First-principles data

| formula | symmetry | system | method | remark | formation energy [eV/atom] |
|---|---|---|---|---|---|
| MnAlO3 | No. 148 | - | r2SCAN | not the ground state | -2.64 |
| CaSbO3 | R-3 | - | PBEsol | - | -2.14 |
| hexagonal zirconium monoxide | - | - | MS0 | - | -2.85 |
| cesium hexafluorobromate | No. 166 | - | PBEsol | - | -1.58 |
| KClF6 | No. 166 | - | BLYP+D3 | - | -1.56 |
| ZnB2O4 | I4/m | - | r2SCAN | - | -2.17 |
| IrCo3Ag3Cu | P-4m2 | - | LDA | doubtful: it includes the strain energy of another functional's geometry | 0.43 |
| Fe7Pt | No. 65 | - | PBEsol | - | 0.05 |
| RuNi2Cu2Al5 | No. 99 | - | PET-OMat-S (machine-learned potential) | - | -0.50 |
| Ba2Cl3Br | No. 164 | - | SevenNet-0 (machine-learned potential) | - | -2.50 |
| C6H8FNSe2 | No. 76 | - | rVV10 | - | -0.09 |
| Ca2HfGeO6 | No. 87 | - | r2SCAN | - | -3.12 |
| Sr2MgAl3 | No. 8 | - | r²SCAN+SOC | - | -0.23 |
| Mg2Au3Ag4 | No. 12 | - | r2SCAN | - | -0.28 |
| SrOsF6 | No. 166 | - | SCAN+rVV10 | doubtful: it includes the strain energy of another functional's geometry | -2.75 |
| Y2FeCoGe4 | P1 | - | SevenNet-0 (machine-learned potential) | - | -0.60 |
| NbRu5Ge4 | No. 123 | - | LAK | - | -0.24 |
| LaScAl2O6 | No. 123 | - | r2SCAN | - | -3.43 |
| MgNa2SnS4 | No. 82 | - | PET-OMat-S (machine-learned potential) | doubtful: it relaxed to a cell whose proportions differ from the given one's by over 8% | -1.00 |
| TiMnSe4 | No. 12 | - | rVV10 | - | -0.74 |
| Cu2HgGeSe3Te | Aem2 | - | BEEF-vdW | doubtful: it includes the strain energy of another functional's geometry | -0.16 |
| Ba2SbTaO6 | No. 12 | - | MS2 | doubtful: it includes the strain energy of another functional's geometry | -2.67 |
| CrPt5 | No. 123 | - | TM | - | -0.10 |
| GeH3Br | Cmc21 | - | MACE-MPA-0+D3(BJ) (machine-learned potential) | doubtful: it relaxed to a cell whose proportions differ from the given one's by over 8% | -0.26 |
| Mo3Co3Ni2 | No. 25 | - | PBEsol | - | 0.12 |
| Pb3ZnTe4 | R-3m | - | PET-MAD-S 1.6 (machine-learned potential) | - | -0.43 |
| InMnGaCl6 | No. 149 | - | PBEsol | - | -1.03 |
| CsKZn2As2 | No. 164 | - | r2SCAN | - | -0.59 |
| Fe2CoGe | No. 123 | - | RPA@PBEsol | doubtful: it includes the strain energy of another functional's geometry | -0.09 |
| NaBe2Zn2P3 | No. 160 | R3m order with 67% unlike pairs | PET-OMat-S+D3(BJ) (machine-learned potential) | - | -0.25 |
| MgSc2HfO6 | No. 148 | - | r2SCAN | - | -3.62 |
| HfZr2Ga4 | No. 71 | - | PBEsol | - | -0.57 |